Computed values

formula  case  theory  remark  result
tetragonal (P42/nmc) ZrO2:Er with Er at a cation-site fraction of 6.25% and compensating V_O at an O-site fraction of 1.56%  in-plane lattice fixed to the polar phase's (111) plane at +2% biaxial strain, most stable orientation of this phase, one Zr30Er2O63 special quasirandom structure  r2SCAN+rVV10  the tetragonal cell is distorted, and is tetragonal only on average  volume per cation site 34.45 Å³; mean in-plane stress (positive if tensile) 3.4 GPa
one Ca atom on defect-free freestanding single-layer 1H-NbS2  initial adsorption site, periodic layer of 48 atoms per supercell  rev-vdW-DF2  -  work function (on the atom's side) 4.72 eV
C2H4⁺ + Fe(CO)4 + 2e⁻ fragmentation channel of gas-phase Fe(C2H4)(CO)4 under electron impact  -  ωB97M-V//ωB97X-D3(BJ)  not checked against measurements; the double hybrid and the other functionals disagree; a ground state's spin is unsure  thermochemical threshold energy at 0 K 11.34 eV
N + Sn system (two neutral atoms in free space)  lowest unrestricted SCF solution located  scalar-relativistic r2SCAN  -  net number of unpaired spins (0.15 Å apart) 1; net number of unpaired spins (0.2 Å apart) 1; net number of unpaired spins (0.25 Å apart) 1; net number of unpaired spins (0.3 Å apart) 1; net number of unpaired spins (0.35 Å apart) 1; net number of unpaired spins (0.4 Å apart) 1
bare amorphous InGaZnO4  F atom (bonded to C; F-C 1.34 Å; one of 3 alike) of intact adsorbed hexafluoroacetylacetone (enol), coverage 0.86 per nm²  HSE06 ΔSCF on r2SCAN+rVV10 geometries  its lab check passed, but had no case like this; one small patch, and a learned potential made the glass; at best metastable, as a reacted form is lower; a bond of the surface opens  core-level F 1s binding energy (from the vacuum level of the adsorbate-free surface, calibrated to one measured line) 693.64 eV
a free-standing (011) film of 12 cation layers cut from polar orthorhombic (Pca21) ZrO2  polar axis c, bare, faces named by its polarization as cut  LDA on r2SCAN+rVV10 geometries  not checked against measurements; the film left that phase as it relaxed, and what it became depends on the search  excess energy per surface area (mean of both faces, relative to the crystal) 1.541 J/m²; energy relative to the bulk monoclinic (P21/c) phase 343.4 meV per cation; vacuum level at the polarization's positive face minus that at its negative face -0.01 eV
amorphous Si3N4, surface groups: 4.3 NH2/nm² + 4.3 NH/nm²  reaction [C2H4S2]H* + HfCl4 → [C2H4S2]HfCl3* + HCl at a full inhibitor layer of 1,2-ethanedithiol (bound by ethanedithiol + NH2* → C2H5S2* + NH3; 3.4 per nm²), A = 1.16 nm² per cell  ωB97M-V//r2SCAN+rVV10  not checked against measurements; its edge-sharing tetrahedra may be unusually reactive; one patch of a glass that a learned potential made; the reference layer relaxed to a lower form; the slab has a lower form  transition-state energy (relative to the separated reactants) -0.13 eV; activation barrier (from the adsorbed state) 1.19 eV; reaction energy (from the separated reactants to the adsorbed products) -0.15 eV; reaction energy (from the separated reactants to the separated products) 0.03 eV
MgO  Hf on the Mg site (HfMg), q = +2  r²SCAN  -  displacement of Hf from the lattice site 0.00 Å